Calculated properties

* trigonal ZrTe$_{2}$ (P$\bar{3}$m1, no. 164), 2D form, 2-layer-thick film: PBE+D3(BJ) density of states within about 0.2 eV of the Fermi level 0.320 states/eV per atom
* hexagonal NbSc (P$\bar{6}$m2, no. 187), (11$\bar{2}$0) surface plane, 6.1 Å thick layer: DFT-PBE density of states within about 0.2 eV of the Fermi level 1.538 states/eV per atom